DFT results

At the B2GP-PLYP-D3(BJ)//ωB97X-D3(BJ) level, the gas-phase ion-pair formation e⁻ + PH2(NHMe) → PH2⁻ + NHMe⁺ (rearranged) + e⁻ (remark: not checked against measurements) shows a thermochemical threshold energy at 0 K of 7.84 eV.

According to B2GP-PLYP-D3(BJ)//ωB97X-D3(BJ), gas-phase dissociative attachment (e + InF2(NH2) → NH2⁻ + InF2) (remark: not checked against measurements) has a thermochemical threshold energy at 0 K of 2.22 eV.

At the B2GP-PLYP-D3(BJ)//ωB97X-D3(BJ) level, the ionizing collision of an electron with a free PFBr molecule producing PBr + F⁺ + 2e (remark: not checked against measurements) shows a thermochemical threshold energy at 0 K of 22.08 eV.

According to ωB97M-V//ωB97X-D3(BJ), dissociative electron capture by NiCl to give Ni + Cl⁻ in the gas phase (remark: not checked against measurements; the double hybrid and the other functionals disagree; an electronic state is unsure) has a thermochemical threshold energy at 0 K of 0.41 eV.

According to ωB97M-V//ωB97X-D3(BJ), the gas-phase dissociative ionization e⁻ + V(OiPr)3 → V(OiPr)2⁺ + OiPr + 2 e⁻ (remark: not checked against measurements) has a thermochemical threshold energy at 0 K of 10.38 eV.

At the PBE0-D3(BJ)//ωB97X-D3(BJ) level, the gas-phase dissociative electron attachment e⁻ + RuCp → Ru⁻ + Cp (remark: not checked against measurements; an atom's spin-orbit lowering may be too small) shows a thermochemical threshold energy at 0 K of 2.31 eV.

At the ωB97M-V//ωB97X-D3(BJ) level, the gas-phase dissociative electron attachment e⁻ + Se(SMe)2 → Se(SMe)⁻ + SMe (remark: not checked against measurements) shows a thermochemical threshold energy at 0 K of 0.29 eV.

At the CCSD(T)//ωB97X-D3(BJ) level, the gas-phase DI channel e⁻ + POCl3 → 2e⁻ + POCl2⁺ + Cl (remark: not checked against measurements) shows a thermochemical threshold energy at 0 K of 12.51 eV.

According to r2SCAN-D4//ωB97X-D3(BJ), the gas-phase dissociative ionization e⁻ + B(allyl)Me2 → B(allyl)Me⁺ + CH3 + 2 e⁻ (remark: not checked against measurements) has a thermochemical threshold energy at 0 K of 10.02 eV.

According to ωB97M-V//ωB97X-D3(BJ), the gas-phase dissociative ionization e⁻ + Mo(NtBu)Cl → MoCl⁺ + NtBu + 2 e⁻ (remark: not checked against measurements) has a thermochemical threshold energy at 0 K of 12.48 eV.

According to ωB97M-V//ωB97X-D3(BJ), the gas-phase dissociative ionization e⁻ + GeCl2(NCMe) → GeCl(NCMe)⁺ + Cl + 2 e⁻ (NCMe: acetonitrile) (remark: not checked against measurements) has a thermochemical threshold energy at 0 K of 10.03 eV.

According to PBE0-D3(BJ)//ωB97X-D3(BJ), the gas-phase DEA channel HfF4(py) + e⁻ → HfF4⁻ + py (py: pyridine) (remark: not checked against measurements) has a thermochemical threshold energy at 0 K of 0.66 eV.